First-principles data

## ordered Cd0.5Zn0.5Te (space group I-42d)
bond-order (force field) results
energy per atom referenced to the R3m structure: -14.63 meV atom⁻¹